Computed values

r2SCAN, for the best-conducting or the mean polarisation predicts that TaZn3 [Pm-3m] has an Epl of the lowest plasmon mode (best-conducting or average polarization) of 16.30 eV.

r2SCAN+rVV10 gives K2B2P2O7 [P-3m1] a magnetic moment per atom of 0.0 μB per atom.

r2SCAN+rVV10 gives CaY2Te4 [P2/m] a m*_DOS,e of 0.58 m_0, a smallest principal value of the conduction-band effective mass tensor of 0.25 m_0, an effective electron mass mn* in the direction of largest mass of 2.59 m_0, an energy separation to the next conduction band at the CBM of 1.33 eV, a m*_DOS,h of 0.76 m_0 and a mh* along the lightest direction of 0.43 m_0.

optB86b-vdW gives MgGa2As2Se2S2 [P-3m1] a magnetic moment per atom of 0.0 μB per atom.

Boltzmann equation in PET-MAD, on a structure that the potential relaxed and DFT didn't predicts that RbNaP2 [P21/c] (temperature: 300) has an orientationally averaged κph at T = 300 K from the BTE with MLIP force constants of 1.12 W/(m·K), a lattice contribution to the thermal conductivity at 300 K, maximum over all directions (Boltzmann transport, machine-learnt potential) of 1.47 W/(m·K), a phonon thermal conductivity κph in the direction where it is lowest, from the Boltzmann equation with an ML potential at 300 K of 0.61 W/(m·K), a κph anisotropy ratio (max/min, 300 K, MLFF + BTE) of 2.41, an isotopically pure mean κL at 300 K (MLIP, BTE) of 1.12 W/(m·K) and a MLIP-BTE average phonon linewidth normalized by frequency at 300 K of 3.5 %.

r2SCAN+rVV10 gives LiCaCl3 [R3c] a calculated band-gap energy of 6.5 eV.

r2SCAN gives Th2IrGe2 [C2/m] a magnetic moment per atom of 0.0 μB per atom.

a calculation of effective masses (r2SCAN on HSE06's structure, without spin-orbit coupling) gives defect chalcopyrite HgAl2Se4 [I-4] a direction-averaged hole mass of 1.63 m_0, a m*_DOS,e of 0.21 m_0, a smallest principal value of the conduction-band effective mass tensor of 0.18 m_0, an effective electron mass mn* in the direction of largest mass of 0.32 m_0, an energy separation to the next conduction band at the CBM of 1.69 eV and a m*_DOS,h of 7.01 m_0.